Calculated properties

trigonal Cu3RbSe2 (P-3m1) by derived from AMSET without the carriers' screening of phonons (r²SCAN's bands fitted to HSE06's, with spin-orbit coupling), and from the phonons' Boltzmann equation (r²SCAN) => n-type zT_max at 600 K with κ_lat extrapolated from 300 K 0.515
monoclinic RuBiTe (P21/c) by derived from AMSET without the carriers' screening of phonons (r²SCAN's bands fitted to HSE06's, with spin-orbit coupling), and from the phonons' Boltzmann equation (r²SCAN) => n-type zT_max at 600 K with κ_lat extrapolated from 300 K 0.312
RbBiO2 (C2/c) by derived from AMSET without the carriers' screening of phonons (r²SCAN's bands fitted to HSE06's, with spin-orbit coupling), and from the phonons' Boltzmann equation (r²SCAN+rVV10) => n-type zT_max at 600 K with κ_lat extrapolated from 300 K 0.089
monoclinic W3Ca2O8 (Cm) by derived from AMSET without the carriers' screening of phonons (r²SCAN's bands fitted to HSE06's, with spin-orbit coupling), and from the phonons' Boltzmann equation (r²SCAN+U) => n-type zT_max at 600 K with κ_lat extrapolated from 300 K 0.0335
AgMg2InTe4 (I-42m) by derived from AMSET without the carriers' screening of phonons (r²SCAN's bands fitted to HSE06's, with spin-orbit coupling), and from the phonons' Boltzmann equation (r²SCAN+rVV10) => n-type zT_max at 600 K with κ_lat extrapolated from 300 K 0.234
monoclinic MgAg2GeO4 (Pc), temperature: 600, bands: hse06, carriers: electrons, doping: 19 by derived from AMSET without the carriers' screening of phonons (r²SCAN's bands fitted to HSE06's, with spin-orbit coupling), and from the phonons' Boltzmann equation (r²SCAN) => n-type zT_max at 600 K with κ_lat extrapolated from 300 K 0.206
chalcopyrite GaCuS2 (I-42d) by derived from AMSET without the carriers' screening of phonons (r²SCAN's bands fitted to HSE06's, with spin-orbit coupling), and from the phonons' Boltzmann equation (r²SCAN) => n-type zT_max at 600 K with κ_lat extrapolated from 300 K 0.069
orthorhombic HfCuRbSe3 (Cmcm), temperature: 600, bands: hse06, carriers: electrons, doping: 19 by derived from AMSET without the carriers' screening of phonons (r²SCAN's bands fitted to HSE06's, with spin-orbit coupling), and from the phonons' Boltzmann equation (r²SCAN) => n-type zT_max at 600 K with κ_lat extrapolated from 300 K 0.439
tetragonal ordered Mg0.5Cd0.5Se (P-4m2) by derived from AMSET without the carriers' screening of phonons (r²SCAN's bands fitted to HSE06's, with spin-orbit coupling), and from the phonons' Boltzmann equation (r²SCAN+rVV10) => n-type zT_max at 600 K with κ_lat extrapolated from 300 K 0.066
monoclinic HfTl2Te3 (P21/m) by derived from AMSET without the carriers' screening of phonons (r²SCAN's bands fitted to HSE06's, with spin-orbit coupling), and from the phonons' Boltzmann equation (r²SCAN+rVV10) => n-type zT_max at 600 K with κ_lat extrapolated from 300 K 0.846
orthorhombic Hg2MgS3 (Imm2) by derived from AMSET without the carriers' screening of phonons (r²SCAN's bands fitted to HSE06's, with spin-orbit coupling), and from the phonons' Boltzmann equation (r²SCAN+rVV10) => n-type zT_max at 600 K with κ_lat extrapolated from 300 K 0.29
tetragonal AlCdAgTe3 (I-42d), temperature: 300 by derived from AMSET without the carriers' screening of phonons (r²SCAN's bands fitted to HSE06's, with spin-orbit coupling), and from the phonons' Boltzmann equation (r²SCAN+rVV10) => n-type zT_max at 600 K with κ_lat extrapolated from 300 K 0.337
hexagonal InTe (P63/mmc) by derived from AMSET without the carriers' screening of phonons (r²SCAN's bands fitted to HSE06's, with spin-orbit coupling), and from the phonons' Boltzmann equation (r²SCAN+rVV10) => n-type zT_max at 600 K with κ_lat extrapolated from 300 K 0.456
Mg2ZnSe2S (Cmc21) by derived from AMSET without the carriers' screening of phonons (r²SCAN's bands fitted to HSE06's, with spin-orbit coupling), and from the phonons' Boltzmann equation (r²SCAN+rVV10) => n-type zT_max at 600 K with κ_lat extrapolated from 300 K 0.0395
orthorhombic SnS (Pnma) by derived from AMSET without the carriers' screening of phonons (r²SCAN's bands fitted to HSE06's, with spin-orbit coupling), and from the phonons' Boltzmann equation (r²SCAN+rVV10) => n-type zT_max at 600 K with κ_lat extrapolated from 300 K 0.53
β-GaNaO2 by derived from AMSET without the carriers' screening of phonons (r²SCAN's bands fitted to HSE06's, with spin-orbit coupling), and from the phonons' Boltzmann equation (r²SCAN+rVV10) => n-type zT_max at 600 K with κ_lat extrapolated from 300 K 0.0219